CaNb₂O₄ (Pbcm)
functional: HSE06
total magnetic moment per atom: 0.00 μB per atom

AlGe₂Si₂As (Pmn2₁)
functional: r²SCAN+rVV10
total magnetic moment per atom: 0.00 μB per atom

W₄MoReO₁₆F₂ (C2/m)
functional: r2SCAN
total magnetic moment per atom: 0.00 μB per atom

MgCo2ZnIn4 (Pnnm)
functional: r2SCAN
remark: the magnetic order is undecided
total magnetic moment per atom: 0.03 μB per atom

Ca₂TiO₄ (Fd-3m)
functional: r²SCAN+U
total magnetic moment per atom: 0.00 μB per atom

Cr₄Ti₅GeO₁₈ (P-1)
functional: HSEsol
total magnetic moment per atom: 0.00 μB per atom

CaGdCoNi3 (R3m)
functional: r2SCAN
total magnetic moment per atom: 0.85 μB per atom

IrPtSb₃ (R-3)
functional: r2SCAN
total magnetic moment per atom: 0.00 μB per atom

CaLaAgSeS₂ (Imm2)
functional: r2SCAN
total magnetic moment per atom: 0.00 μB per atom

Sc₂NbRu₃ (Cmmm)
functional: r2SCAN
total magnetic moment per atom: 0.00 μB per atom

Ba2YBiO6 (C2/m)
functional: r2SCAN
total magnetic moment per atom: 0.00 μB per atom

Ba₂HgTaO₆ (R-3)
functional: r²SCAN+rVV10
total magnetic moment per atom: 0.00 μB per atom

Ba₃WN₄ (I-43m)
functional: r2SCAN
total magnetic moment per atom: 0.00 μB per atom

BaYAlTiO₆ (Pc)
functional: r2SCAN
total magnetic moment per atom: 0.00 μB per atom

LaAlN₂ (C2/c)
functional: HSE06
total magnetic moment per atom: 0.00 μB per atom

BaTiV₂O₆ (Cmc2₁)
functional: r²SCAN+U
total magnetic moment per atom: 0.00 μB per atom

Ge2SbAsSe2 (P3m1)
functional: r2SCAN
total magnetic moment per atom: 0.00 μB per atom

AlNb₃O₆ (P6₃22)
functional: r²SCANh
total magnetic moment per atom: 0.00 μB per atom

Ag3Zn2In (P-3m1)
functional: r2SCAN
total magnetic moment per atom: 0.00 μB per atom

Sc2CuGa8 (P4/mmm)
functional: r2SCAN
total magnetic moment per atom: 0.00 μB per atom

CuNbO₃ (R3c)
functional: r²SCAN+U
total magnetic moment per atom: 0.00 μB per atom

Ag₂HgThTi₄O₁₂ (Immm)
functional: r²SCANh
total magnetic moment per atom: 0.00 μB per atom

Ag₃Sn (Pm-3m)
functional: r²SCAN+rVV10
total magnetic moment per atom: 0.00 μB per atom

NaScSi (P4/nmm)
functional: r2SCAN
total magnetic moment per atom: 0.00 μB per atom